Crystal; Space group; Case; Theory; θD^el [K]
tetragonal TaVPd; P4mm; 1 + 1 superlattice; PET-OMat-S (machine-learned potential); 283.9
orthorhombic ordered Zn0.5Cd0.5As2; F222; 1 + 1 superlattice; PET-MAD-S 1.6+D3(BJ) (machine-learned potential); 247.2